DFT-PBEsol predicts that Sc2TiRh5B2 [P4/mbm] has an electronic density of states near the Fermi level (within about 0.4 eV) of 0.294 states/eV per atom. DFT (LDA) predicts that Se-site Br (site 1 of 3) in trigonal Pt2SSe3 [P3m1] (dopant: Br, 8.33%) has an electronic density of states near the Fermi level (within about 0.4 eV) of 0.311 states/eV per atom. DFT-r2SCAN predicts that trigonal CoCu3Sn6 [P3m1] has an average volume per atom of 20 Å^3/atom. DFT-HSE06 predicts that tetragonal NbRuCu (110) [I4mm] (6.8 Å thick film) has an electronic density of states near the Fermi level (within about 0.2 eV) of 0.491 states/eV per atom. DFT-r2SCAN predicts that the (11-20) surface of HgSnBi2 [R-3m] (6.6 Å film) (remark: doubtful) has an electronic density of states near the Fermi level (within about 0.2 eV) of 0.422 states/eV per atom. DFT-PBEsol predicts that a substitutional Cu atom in hcp Ni (1 out of 36) has an electronic density of states near the Fermi level (within about 0.4 eV) of 1.603 states/eV per atom, an electron spin polarization in an energy window around EF of -70.43 %, a net spin magnetisation per cell of 22.42 Bohr magnetons and a maximum local spin moment of 0.681 Bohr magnetons. MGGAC gives trigonal Ca2Ag6Zn (10-10) [P-3m1] (10.1 Å thick film) (remark: doubtful) an electronic density of states near the Fermi level (within about 0.2 eV) of 0.392 states/eV per atom. r2SCAN+SOC gives hexagonal Ta2WN3 (11-20) [P-6m2] (4.4 Å thick film) (remark: doubtful: it includes the strain energy of another functional's geometry) a surface energy γ of 3.0 J/m². r2SCAN+D3(BJ) gives monoclinic Hf6P3SeS5 [Cm] an average distance from Se to its 3 nearest neighbors of 2.651 angstrom and an average distance from S to its 3 nearest neighbors of 2.532 angstrom. r2SCAN+SOC predicts that orthorhombic Pd3Au2Al (010) [Cmmm] (6.2 Å thick film) has an electronic density of states near the Fermi level (within about 0.2 eV) of 0.306 states/eV per atom. DFT-HSE06 gives I substituting for Se in CdZn5SeTe5 [P3m1] (1 in 4) (remark: doubtful: it includes the strain energy of another functional's geometry) a substitution energy E_sub of 1.9 eV. DFT-PBEsol predicts that TaNb2Mo9 [Immm] has an isotropic aggregate VP of 6.177 km/s, a transverse sound velocity vt of the polycrystalline aggregate of 3.249 km/s and a Debye temperature (elastic) of 431.1 K. PET-MAD-S 1.6 (machine-learned potential) predicts that Ga substituting for Sn (8-fold site) in BaPtSn3 [I4mm] (1 in 15) has a substitution energy E_sub of -0.1 eV. DFT-HSE06 gives tetragonal Li2Cu2TiS4 (001) [I-42m] (5.6 Å thick film) a theoretical minimum direct band gap of 3.115 eV. r2SCAN+D3(BJ) gives orthorhombic BaZnO2 (010) [Pna21] (11.0 Å thick film) an ionization potential of 3.8 eV. MACE-MPA-0 (machine-learned potential) predicts that orthorhombic ZnCu2Ag12 [Immm] has an average volume per atom of 17 Å^3/atom. r2SCAN+SOC gives Au-site Al in rhombohedral Nb3AuN [R-3m] (1 out of 7) an electronic density of states near the Fermi level (within about 0.4 eV) of 0.738 states/eV per atom. rVV10 gives an atomically thin sheet of monoclinic WMo2S6 [Cm] (1 monolayer) a theoretical Eg of 1.6 eV. DFT-HSE06 predicts that the (100) surface of TiTaCu [P4/nmm] (6.4 Å film) has a workfunction of 3.6 eV. DFT-PBEsol gives a neutral S vacancy (next to 4 Cd) in monoclinic Cd7ZnS2Se6 [Pm] (32-atom cell, chemical potentials of the pure elements) a defect formation enthalpy ΔHf of 2.6 eV. SG4 gives rhombohedral SrCa2Zn9 [R-3m] an electronic density of states near the Fermi level (within about 0.4 eV) of 0.411 states/eV per atom. DFT-PBEsol predicts that TaMo2 [Fd-3m] has a K0 of 250 GPa. OFR2 gives monoclinic La3Pt2Si4 (110) [C2/m] (7.8 Å thick film) an electronic density of states near the Fermi level (within about 0.2 eV) of 0.631 states/eV per atom. DFT-HSE06 predicts that a neutral V vacancy in V6IrGa [Pm-3] (32-atom cell) has an electronic density of states near the Fermi level (within about 0.4 eV) of 0.644 states/eV per atom. DFT-r2SCAN gives Se substituting for Sb in Cs2SnSb2 [C2/c] (1 in 12) a substitution energy E_sub of -0.7 eV. DFT-r2SCAN predicts that monoclinic CuGaOS (110) [P21/c] (8.9 Å thick film) has an ionization potential of 5.5 eV. DFT-HSE06 predicts that C-site B in Mo2GaC MAX phase (1 out of 8) has a substitution energy E_sub of -0.6 eV. DFT-PBEsol gives a film with its surfaces parallel to the (0001) planes of Ge3N4 (≈8 Å thick, N → As substitution at the outermost N sites) a CBM depth below vacuum of 4.7 eV. vdW-DF2 gives a neutral Tl vacancy (site 2 of 2) in RbTlBr3 [R-3] (40-atom cell) a theoretical gap between the highest occupied and lowest unoccupied levels of 0.000 eV. PET-MAD-S 1.6 (machine-learned potential) predicts that the (100) surface of Tl3SeF [P21/m] (15.2 Å film) has a surface energy γ of 0.2 J/m². DFT-HSE06 predicts that cubic TiNbMnRu [F-43m] has an electronic density of states near the Fermi level (within about 0.2 eV) of 0.231 states/eV per atom and a mean magnitude of the group velocity on the Fermi surface of 5.497 10⁵ m/s. r2SCAN-L predicts that tetragonal Ti2Ge [P4/nmm] has an electronic density of states near the Fermi level (within about 0.4 eV) of 0.875 states/eV per atom.